First-principles data

An O atom (of a hydroxyl; neighbours Ga at 1.84 Å (which has 4 O), Zn at 2.02 Å (5 O); H at 0.983 Å; 0.98 Å from the defect) at interstitial H (charge +1; as a hydroxyl; nearest metals Ga at 2.4 Å, Zn at 2.5 Å, In at 2.9 Å, Zn at 3.0 Å and Ga at 3.3 Å) in a-InGaZnO4 (cooling rate 3 K/ps) (broadening of 1 eV, energy axis shifted so the ZnO peak matches experiment) was studied in LAK with a full core hole on r2SCAN geometries (remark: not checked against measurements; a learned potential made the glass), where its X-ray absorption cross-section σ at O K-edge peak 1 of 2 equals 1.36 Mb and its absolute height of the 2nd of 2 peaks in the oxygen K-edge absorption spectrum equals 0.50 Mb.